DFT results

Within r²SCAN, Ti2AlN MAX phase is found to have a volumetric mass density of 4.34 g/cm³, an energy above the convex hull of competing phases of -41 meV/atom, a cohesion energy of 5.73 eV per atom and a DOS at E_F of 0.46 per eV per atom. In the lab, it shows a density of 4.31 g/cm³ (H phase, 298 K, from X-ray lattice parameters).